gaseous WH2Cl3, name: trichlorodihydridotungsten
functional: binary-encounter-Bethe (BEB) theory on Hartree-Fock orbitals with an ωB97M-V threshold
remark: not checked against measurements; Hartree-Fock's electronic state may differ from DFT's; a structure keeps a stray imaginary mode
peak total electron-impact ionization cross section: 14.1 Å²
electron energy at the peak of the ionization cross section: 72 eV